LuBiB15C11N15H26Te3 [P1, no. 1] by HSE06 with spin-orbit coupling => spin-orbit split-off energy Δ_SO of the conduction band in HSE06 1.799 eV, spin splitting at the bottom of the conduction band with the HSE06 hybrid functional 168 meV, linear-in-k spin-splitting parameter of the conduction band edge from HSE06 2.08 eV Å, proportion of Rashba-type spin texture at the CB edge calculated with HSE06 100 %, proportion of conduction band edge spin polarization along one axis, HSE06 hybrid functional 53 %, overall single-axis fraction of the CBM spin texture (HSE06) 53 %